Computed values

Q: What does N12 give for monoclinic IrTa9 (space group C2/m) (under uniaxial strain of -1% in the [010] direction)?
A: The density of states within about 0.2 eV of the Fermi level is 0.919 states/eV per atom.

Task: estimate the r²SCAN result for orthorhombic Zn3Cu2Ni3 (space group Immm) (under biaxial strain of -3% in the (001) plane).
Answer: density of states within about 0.2 eV of the Fermi level 0.315 states/eV per atom, energy relative to the unstrained cell 25.27 meV/atom and mean in-plane stress, positive in tension -12.34 GPa

Q: What does OFR2 give for cubic CoFe3N4 (space group P-43m) (under biaxial strain of +1% in the (001) plane)?
A: The density of states within about 0.2 eV of the Fermi level is 0.481 states/eV per atom, the energy relative to the unstrained cell is 1.610 meV/atom and the mean in-plane stress, positive in tension is 2.894 GPa.

Q: What does r²SCAN+SOC give for rhombohedral Cu2NiBa (space group R-3m)?
A: The density of states within about 0.2 eV of the Fermi level is 0.551 states/eV per atom.

Q: What does LAK give for cubic Pd2ZrMg (space group Fm-3m)?
A: The density of states within about 0.2 eV of the Fermi level is 0.635 states/eV per atom and the mean Fermi velocity is 5.321 10⁵ m/s.

Q: What does HSE give for Cr2PtB2 (space group Immm) (remark: not the ground state; doubtful)?
A: The density of states within about 0.2 eV of the Fermi level is 0.360 states/eV per atom.

Task: estimate the GGA-PBEsol result for rock-salt ScSb (space group Fm-3m).
Answer: density of states within about 0.2 eV of the Fermi level 0.183 states/eV per atom and mean Fermi velocity 7.003 10⁵ m/s

Q: What does r²SCAN give for orthorhombic ordered Sb0.5P0.5As2Al2 (space group Imm2)?
A: The density of states within about 0.2 eV of the Fermi level is 0.206 states/eV per atom.

Q: What does r²SCAN give for tetragonal ZnPt2Co (space group P4mm)?
A: The density of states within about 0.2 eV of the Fermi level is 0.404 states/eV per atom, the mean Fermi velocity is 6.490 10⁵ m/s, the spin polarisation near the Fermi level is -14.34 % and the largest spin moment on one atom is 1.966 μB.

Task: estimate the HSE12s result for monoclinic Cu5Co (space group P2/m).
Answer: density of states within about 0.2 eV of the Fermi level 0.231 states/eV per atom, spin polarisation near the Fermi level -6.89 % and largest spin moment on one atom 2.021 μB

Task: estimate the GGA-PBEsol result for tetragonal Sc2KRbP2O (space group I4mm) (in the unit cell of RbKSc2As2O).
Answer: density of states within about 0.2 eV of the Fermi level 0.195 states/eV per atom

Q: What does HSE give for orthorhombic Ag2Au (space group Immm)?
A: The density of states within about 0.2 eV of the Fermi level is 0.215 states/eV per atom and the mean Fermi velocity is 13.87 10⁵ m/s.

Q: What does HSE give for CaAg6Si2 (space group P4/mmm)?
A: The density of states within about 0.2 eV of the Fermi level is 0.246 states/eV per atom, the elastic constant C11 is 117.9 GPa, the elastic constant C13 is 71.14 GPa and the elastic constant C44 is 44.58 GPa.

Task: estimate the r²SCAN+rVV10 result for Sn2ZrS4Te2 (space group P-3m1) (-2.25% uniaxial strain along [11-20]).
Answer: density of states within about 0.2 eV of the Fermi level 0.267 states/eV per atom, energy relative to the unstrained cell 3.340 meV/atom and uniaxial stress, positive in tension -1.998 GPa

Task: estimate the r²SCAN result for cubic SnP.
Answer: density of states within about 0.2 eV of the Fermi level 0.311 states/eV per atom and mean Fermi velocity 14.13 10⁵ m/s

Q: What does r²SCAN give for cubic Mo2WNb (space group Fm-3m) (in the unit cell of NbWCr2)?
A: The density of states within about 0.2 eV of the Fermi level is 0.464 states/eV per atom.